| crystal | system | method | remark | minimum energy thermochemically required for the reaction at 0 K [eV] |
|---|---|---|---|---|
| gas-phase dissociative ionization e⁻ + RuMe4 → RuMe3 + CH3⁺ + 2 e⁻ | - | ωB97M-V//ωB97X-D3(BJ) | not checked against measurements | 12.29 |
| dissociative electron attachment to gas-phase TeOCl2 yielding TeCl2⁻ + O | - | B2GP-PLYP-D3(BJ)//ωB97X-D3(BJ) | not checked against measurements | 1.00 |
| gas-phase dissociative ionization e⁻ + GeMe3(tBu) → GeMe3 + tBu⁺ + 2 e⁻ | - | r2SCAN-D4//ωB97X-D3(BJ) | not checked against measurements | 9.51 |
| process TaBr(g) + e⁻ → Ta(g) + Br⁺(g) + 2e⁻ | - | ωB97M-V//ωB97X-D3(BJ) | not checked against measurements; includes a large, rough spin-orbit shift; a ground state's spin is unsure; an atom's spin-orbit lowering may be too small | 15.19 |
| formation of the HfF2⁺/F⁻ ion pair in electron collisions with free HfF3 molecules | - | CCSD(T)//ωB97X-D3(BJ) | not checked against measurements | 11.06 |
| formation of the SOBr⁺/O⁻ ion pair in electron collisions with free SO2Br molecules | - | B2GP-PLYP-D3(BJ)//ωB97X-D3(BJ) | not checked against measurements | 11.62 |
| the gas-phase dissociative electron attachment e⁻ + Rh(CO)3 → Rh(CO)2⁻ + CO | - | CCSD(T)//ωB97X-D3(BJ) | not checked against measurements | -0.87 |
| gas-phase ion-pair formation e⁻ + SiH3(dmae) → SiH2(dmae)⁺ + H⁻ + e⁻ | dmae: 2-dimethylaminoethoxo | CCSD(T)//ωB97X-D3(BJ) | not checked against measurements | 7.47 |
| gas-phase dissociative electron attachment e⁻ + C3H6 → allyl⁻ + H | parent molecule: propene, allyl: allyl radical | ωB97M-V//ωB97X-D3(BJ) | not checked against measurements | 3.21 |
| dissociative electron attachment to gas-phase CF3NO yielding CF3N⁻ + O | parent molecule: trifluoronitrosomethane | B2GP-PLYP-D3(BJ)//ωB97X-D3(BJ) | not checked against measurements | 2.49 |
| the gas-phase ion-pair formation e⁻ + RhCl2Br → RhCl2⁺ + Br⁻ + e⁻ | - | r2SCAN-D4//ωB97X-D3(BJ) | not checked against measurements; a ground state's spin is unsure | 8.25 |
| dissociative electron attachment to gas-phase NbOCl3 yielding NbCl3⁻ + O | - | CCSD(T)//ωB97X-D3(BJ) | not checked against measurements; a large triples correction | 5.54 |